Simulation summary

reaction Rh(CH2CHCH2)(CO)2* → Rh(CH2CHCH2)(CO)* + CO* on Si-terminated MnP-type RhSi(011) (axes b < a < c) precovered with 3.8 N(CH3)2 per nm², 1.58 nm² of surface per periodic cell | rev-vdW-DF2 (remark: this method missed its lab check on clean surfaces' barriers; the clean surface's value is doubtful) | energy of the transition state less that on the clean surface, both relative to the gas 1.02 eV